First-principles data

low-density a-InGaZnO4 model with ρ = 5.24 g·cm⁻³, O atom (bonded to 2 In and 2 Zn; 3.04 Å from the defect) at interstitial H (charge -1; as H on metal; nearest metals Ga at 1.6 Å, In at 2.7 Å, Ga at 2.7 Å, Ga at 2.9 Å and Zn at 2.9 Å) / HSE06 on r2SCAN geometries (remark: such values missed their lab check; a learned potential made the glass; usually not the lowest form at this charge) / NQCC C_Q for ¹⁷O: 3.98 MHz